- copper platinum antimonide CuPtSb in F-43m: HSE theoretical VBM–CBM gap 0.00 eV
- Rb2VCl4Br2 in I4/mmm, (101)-oriented surface, 11.5 Å film: PBEsol+DMFT theoretical VBM–CBM gap 0.00 eV
- iridium boride IrB, (100)-oriented slab, about 8 Å thick: TM theoretical VBM–CBM gap 0.00 eV
- lithium bismuth antimonide Li9BiSb2 in Immm, (001)-oriented surface, 13.9 Å film: WC theoretical VBM–CBM gap 0.90 eV
- CaPdNiAl5 intermetallic in Imm2: MGGAC theoretical VBM–CBM gap 0.00 eV
- ordered HfSb0.25As0.5P0.25 in P-6m2, (11-20)-oriented surface, 5.6 Å film: HSE theoretical VBM–CBM gap 0.00 eV
- Y3ScAl4 intermetallic in P4/mmm, (110)-oriented surface, 7.4 Å film: HSEsol theoretical VBM–CBM gap 0.00 eV
- C49 ZrSi2: HSE theoretical VBM–CBM gap 0.00 eV; vs experiment: band gap = 0 eV (metallic, no gap)
- Rb2K2LiAgAs2 in P-1: WC theoretical VBM–CBM gap 0.98 eV
- ordered W0.75Mo0.25STe in Cm, two-dimensional structure, 2 layers: HSE theoretical VBM–CBM gap 1.70 eV
- Rh5Ni intermetallic in P4/mmm: HSE12 theoretical VBM–CBM gap 0.00 eV
- Ta2AuAl in I4/mmm, (100) surface, 3.9 Å film: HSE theoretical VBM–CBM gap 0.00 eV
- Co2Pt3Cu intermetallic in P4/mmm, (101)-oriented surface, 5.2 Å film: PBEsol+DMFT theoretical VBM–CBM gap 0.00 eV
- MgIrCoAl intermetallic in F-43m, (110)-oriented surface, 4.2 Å film: r²SCAN theoretical VBM–CBM gap 0.00 eV
- TiCr3C2N2 in C2/m: HSE theoretical VBM–CBM gap 0.00 eV
- CoNiCu intermetallic in P4mm, (110)-oriented surface, 5.2 Å film: HISS theoretical VBM–CBM gap 0.00 eV